FrAgCu2Se2 (francium silver copper selenide) (C2/m, no. 12), +2% biaxial strain in the (010) plane
functional: r²SCAN+D3(BJ)
cell volume per atom: 32 Å3/atom

K2NaBi (F-43m)
functional: r2SCAN meta-GGA
cell volume per atom: 35 Å3/atom

HfW2ZrSi4 (hafnium tungsten zirconium silicide) (Pm, no. 6)
functional: r2SCAN meta-GGA
cell volume per atom: 16 Å3/atom

zinc-blende ZnS, +3% uniaxial strain along [110]
functional: r2SCAN meta-GGA
average κL at 300 K: 30.86 W/(m K)
observed: unstrained ZnS (zincblende, F-43m): thermal conductivity 26.4 W/(m K) (273 K, mineral)